{"formula": "Cu₂O", "sg": "P4₃2₁2, no. 96", "case": "(101) surface, thickness t = 7.0 Å", "xc": "HSE", "remark": "doubtful: the cells may differ in a second way, such as a distortion that only some of them made, so their differences needn't come from the stated change", "ionisation energy [eV]": 5.67, "experimental value": "Cu2O (Pn-3m): ionisation energy = 5.15 eV (photoemission threshold)"}
{"formula": "YCuO₃", "sg": "Pnma, no. 62", "case": "(100) surface, thickness t = 9.3 Å", "xc": "PBEsol+U", "ionisation energy [eV]": 5.81}
{"formula": "HfSn₂S₂Se₄", "case": "neutral vacancy on the S sublattice (VS) in a sheet, supercell of 27 atoms", "xc": "GGA-PBEsol", "remark": "doubtful", "ionisation energy [eV]": 5.68}
{"formula": "B2CS", "sg": "I-42d", "case": "(110) surface, 10.2 Å film", "xc": "MVS", "ionisation energy [eV]": 5.46}
{"formula": "Ba₂SrS₃", "sg": "P3̄m1, no. 164", "case": "(101̄0) surface, thickness t = 11.4 Å", "xc": "HSEsol", "ionisation energy [eV]": 4.24}
{"formula": "ordered Rb₀.₅K₁.₅NaAs", "sg": "P3m1, no. 156", "case": "(112̄0) surface, thickness t = 13.3 Å", "xc": "HLE16", "ionisation energy [eV]": 2.76}
{"formula": "InAl3As3Sb", "sg": "Cm", "case": "(010) surface, 6.3 Å film", "xc": "r²SCAN", "ionisation energy [eV]": 5.43}
{"formula": "In5Cl3I2", "sg": "C2/m", "case": "(100) surface, 12.7 Å film", "xc": "WC", "ionisation energy [eV]": 5.08}
{"formula": "Al2BP3", "case": "(100) film, about 7 Å thick (on the ordered crystal's own axes)", "xc": "r²SCAN", "ionisation energy [eV]": 5.79}
{"formula": "ordered Ge₀.₇₅Si₀.₂₅", "sg": "Pmc2₁, no. 26", "case": "(010) surface, film thickness: 13.7 Å, termination: H", "xc": "HSE12", "ionisation energy [eV]": 4.72}
{"formula": "ordered W₀.₇₅Mo₀.₂₅S₁.₇₅Se₀.₂₅", "sg": "Pm, no. 6", "case": "2D sheet, 2L", "xc": "DFT-LDA", "remark": "doubtful", "ionisation energy [eV]": 5.28}
{"formula": "BiIn₃S₆", "sg": "P2₁/m, no. 11", "case": "(010) surface, thickness t = 7.7 Å", "xc": "HSE", "ionisation energy [eV]": 6.71}
{"formula": "Tl5BiSe4", "sg": "C2/m", "case": "(010) surface, 4.3 Å film", "xc": "r²SCAN", "ionisation energy [eV]": 4.40}
{"formula": "RbLiCd₃O₄", "sg": "Cm, no. 8", "case": "(010) surface, thickness t = 7.3 Å", "xc": "GGA-PBEsol", "ionisation energy [eV]": 4.74}
{"formula": "ordered Mg₀.₂Hg₀.₄Zn₀.₄Te", "sg": "R3m, no. 160", "case": "(112̄0) surface, thickness t = 8.9 Å", "xc": "HISS", "ionisation energy [eV]": 5.93}
{"formula": "Cs₂YbCl₄", "sg": "I4/mmm, no. 139", "case": "(100) surface, thickness t = 10.6 Å", "xc": "r²SCAN", "ionisation energy [eV]": 1.69}